substrate-free ZrO₂ film with a thickness of 6 cation layers, cut parallel to the (101) plane of the polar Pca21 crystal, P ∥ c, OH⁻(ads) on the P+ face and H⁺(ads) on the P− face, 1 of each per 37 Å² cell
functional: r2SCAN+rVV10
remark: not checked against measurements; the bare film is only metastable
energy change from the bare film (per pair of charges put on the faces, taking up H2O, negative if favorable): -3.028 eV

an extra C atom in amorphous WN, mean over cells, without zero-point energy
functional: RPBE on rescaled r2SCAN geometries
remark: not checked against measurements; a most stable site has a host atom moved to another place, and a lower one may have been missed; a cell of the glass isn't fully settled; a learned potential made the glass
solution energy at the most stable site (per atom, from diamond): 0.06 eV

NbAs (niobium monoarsenide) (I4₁md), freestanding 4.12-nm-thick (001)-oriented thin film, 28 atomic planes, top and bottom surfaces differ, upper one terminated by Nb
functional: PBEsol on rescaled r2SCAN geometries
remark: this method missed its lab check on elements' work functions
work function (mean of the top and bottom faces): 4.46 eV

Ir(CH₂CHCH₂) + O → Ir(CH₂CHCH) + OH reaction with all species adsorbed on Ir(100)
functional: optB88-vdW//rev-vdW-DF2
remark: this method puts whole depositions too far uphill
reaction energy (each species adsorbed separately): -0.24 eV

the aqueous cleavage of the Si-O bond of Si(OH)3-OSn(OH)3 (a cluster model of a silicate of Sn) by acid hydrolysis with H3O⁺, 3 further explicit waters, etchant at 1 mol/L, an alternative to the lowest path found, associative path
functional: PBE0-D3(BJ)/SMD//B3LYP-D4
remark: this method missed its lab check; the metal has fewer neighbors than in many solids, so may react far more easily than its film; the metal may hold too few waters; forms with a further bridge, which can be much lower, were left out
Gibbs energy barrier at 25 °C (largest rise from the reactants or any minimum reached first): 65.1 kJ/mol

fluorine substituting for oxygen in amorphous gallium zinc oxide with Ga:Zn = 1:2, site-averaged, EF at the CBM, relative to ½F₂ and ½O₂
functional: DFT (r2SCAN)
remark: a learned potential made the glass; not checked against measurements; some of its traps are shallow in r2SCAN, and may ionise in a larger cell
formation energy (charge -1): 0.43 eV

amorphous In-Ga-Zn oxide (In:Ga:Zn = 2:1:3), 24 In atoms, defect-free, quenched sample 3
functional: HSE06 on r2SCAN geometries
remark: such values missed their lab check, which had only other elements; a learned potential made the glass
mean size of the quadrupole coupling C_Q of ¹¹⁵In (over all): 191 MHz
mean size of the quadrupole coupling C_Q of ¹¹⁵In (over the 8 bonded to 5 O): 169 MHz
mean size of the quadrupole coupling C_Q of ¹¹⁵In (over the 14 bonded to 6 O): 205 MHz

Si-Si bond breaking in SiH₂-Si by HF₂⁻/NH₄⁺ in water, edge site, ten-atom Si cage with H termination, (100)-face cluster model, associative mechanism, 3 additional explicit waters, preformed etchant complex at 1 mol/L
functional: r2SCAN-D4/SMD//B3LYP-D4
remark: this method missed its lab check; no saddle was found, so a constrained structure stands in for it
Gibbs energy of the second transition state relative to the separated reactants (Si-Si breaks, 25 °C): 108.0 kJ/mol

gaseous Sc(OH)Cl2
functional: ωB97X-D3(BJ)
dipole moment: 3.18 D

B diffusion along the coincidence interface of W(001) with TiN(001), 8:9 heterointerface supercell, azimuthal angle 45°, misfit strain of -0.2% and -0.2% accommodated in TiN
functional: DFT-PBEsol
remark: the same calculation in r2SCAN missed its lab check; an idealized interface
segregation energy from its most stable site in bulk W (negative if bound): -4.18 eV

c-indium sesquioxide, iridium-on-indium substitution (Ir_In), charge +3, spin 3/2, on the In site with 6 O at a mean 2.18 Å, about S6 symmetry, nucleus: Ir with 6 O at 1.93 Å, part of the defect and with the most spin
functional: hybrid DFT (HSE06)
remark: transition-metal guests' couplings missed their lab check; much of the isotropic part may be the PAW potential's error; the PAW potential made test molecules' isotropic parts too large; the orbital term is left out, and may be large; the isotropic part lacks core polarization; in a test radical the isotropic part was over 25% off the all-electron value
isotropic ¹⁹³Ir hyperfine coupling a: -65.7 MHz

hydroxylated (0001) surface of wurtzite ZnO with 5.6 bridging OH groups per nm², surface Zn atom (bonded to 3 O, and to N of the adsorbate; 1.1 Å below the adsorbate-free surface's top heavy atom; one of 2 alike) beside intact adsorbed Hf(NMe2)4, 0.92 nm⁻² coverage
functional: PBEsol ΔSCF on r2SCAN+rVV10 geometries
remark: its lab check passed, but had no case like this; the slab has an unscreened polarization field; the slab's own field lowers the top's lines by roughly 0.2 eV against the substrate's; its calibration, in a metal, may not carry over; a bond of the surface opens
core-level Zn 2p3/2 binding energy (from the vacuum level of the adsorbate-free surface, calibrated to one measured line): 1024.10 eV

RhSi (rhodium monosilicide) (Pnma), Ni dissolved, Δμi ≤ 0 and vacancy E_f ≥ 0 as the only bounds on the rich limits, no limits from other compounds
functional: RPBE on r2SCAN geometries
remark: the same calculation in r2SCAN missed its lab check
equilibrium activation energy of diffusion by Rh vacancies, from its most stable site (Rh-rich): 5.09 eV
equilibrium activation energy of diffusion by Si vacancies, from its most stable site (Rh-rich): 1.74 eV
equilibrium activation energy of diffusion by Rh vacancies, from its most stable site (Si-rich): 3.51 eV
equilibrium activation energy of diffusion by Si vacancies, from its most stable site (Si-rich): 6.48 eV

amorphous In-Zn oxide (In:Zn = 5:1), O atom (bonded to 3 In at 2.00 to 2.21 Å), defect-free, quenched sample 5
functional: DFT (r2SCAN)
remark: such values missed their lab check; a learned potential made the glass
quadrupole coupling C_Q of ¹⁷O: 4.38 MHz
field-gradient asymmetry η: 0.72

gas-phase addition RuO4 + SiCl(CH3)3 → RuO3(Si(CH3)3(O))Cl
functional: PW6B95-D3(BJ)//ωB97X-D3(BJ)
remark: not checked against measurements; a species has a lower, rearranged form; a ground state's spin is unsure
reaction enthalpy at 298 K: 78.4 kJ/mol

unmodified platinum (111), ordered monolayer of the phosphonic acid C11H25O4P (R-PO(OH)2 → RPO3H* + ½ H2, R = 11-hydroxyundecyl)
functional: BEEF-vdW on rev-vdW-DF2 geometries
remark: not checked against measurements; a small difference, which magnifies errors
reaction energy per added molecule (on going from 3.75 to 4.28 per nm², negative if favourable): -1.3 eV

Si₂N₂O (disilicon dinitride oxide) (Cmc2₁), fluorine-oxygen pair (F_O–O_N), charge +1, spin 1/2, about C1 symmetry, nucleus: F with 1 Si at 1.66 Å, part of the defect, 2.15 Å from the atom with the most spin
functional: PBEsol on HSE06 geometries
remark: this charge is never the stable one
net spin on the atom (in its Voronoi cell): 0.124 electrons

indium zinc oxide (amorphous, 1 In per 2 Zn), O atom (neighbours Zn at 1.89 Å (which has 4 O), Zn at 1.90 Å (4 O), In at 2.19 Å (5 O); 3.12 Å from the defect) at an O vacancy (charge 0; the missing O was bonded to 2 In and 2 Zn; nearest metals Zn at 1.5 Å, Zn at 1.6 Å, In at 2.3 Å, In at 2.6 Å and Zn at 2.9 Å)
functional: HSE06 on r2SCAN geometries
remark: such values missed their lab check; a learned potential made the glass
quadrupole coupling C_Q of ¹⁷O: 3.94 MHz
field-gradient asymmetry η: 0.01

the gas-phase protolysis TaFI4 + HF → TaF2I3 + HI
functional: r2SCAN-D4//ωB97X-D3(BJ)
remark: the same calculation in ωB97M-V missed its lab check on activation energies
activation enthalpy at 298 K (from separated reactants, singlet path): -13.3 kJ/mol

a-HfO₂ (6.7 OH/nm²), band of the bend of OH bonded to two Hf (mixed with the rock of CH3 bonded to Si; the lower in wavenumber of 2 such; 2 modes per cell) at the reacting site after the step O-H* + SiMe3(NMe2) → O-SiMe3* + HNMe2, supercell cross-section 1.2 nm²
functional: r2SCAN+rVV10
remark: one small patch, and a learned potential made the glass; the product may have lower forms
share of the named motion in the band: 73 %

RuAl (ruthenium monoaluminide) (Pm3̄m), F-O complex (off-center substitutional F at the Ru site, interstitial O), CsCl type structure, 108-site supercell, 2.60 Å apart, sharing no host neighbours, F beside 2 Al, O beside 2 Al
functional: RPBE on rescaled r2SCAN geometries
remark: not checked against measurements; may include binding to the vacancy beside F
binding energy (positive if they attract): 1.196 eV

acid hydrolysis of the Si–O bond in the SiO₂ cluster model SiF₃-OSi(OH)₃ by aqueous H₃O⁺, 4 extra explicit H2O, [etchant] = 1 M, associative pathway
functional: r2SCAN-D4/SMD//B3LYP-D4
remark: this method missed its lab check; the change with temperature is unreliable; probably too high, as the hydronium must stay beside the bond
log10 of the Eyring rate per bond in s⁻¹ (80 °C, 1 mol/L of etchant): 4.4
log10 of the Eyring rate per bond in s⁻¹ (160 °C, 1 mol/L of etchant): 3.9

elementary step (CH₃)₃CNH₂* → (CH₃)₃CNH* + H* on EtCp-covered Mo(110) (2.3 EtCp nm⁻²), cell cross-section 1.75 nm^2
functional: RPBE//rev-vdW-DF2
remark: the clean surface's cell may differ in width
energy of the transition state less that on the clean surface, both relative to the gas: 1.13 eV

vacant O site near the junction of HfSiO₄ with the (001) surface of Si, 2.7 Å into the amorphous HfSiO4 from interface 1, the upper (001) face of Si against HfSiO4, total charge 0, reaction: the O vacancy + H2 → 2 H on its cations
functional: r2SCAN+rVV10
remark: one path at one site in one model; the end differs between HSE06 and r2SCAN; not checked against measurements
reverse barrier: 1.10 eV
reaction energy (final less initial state): -0.47 eV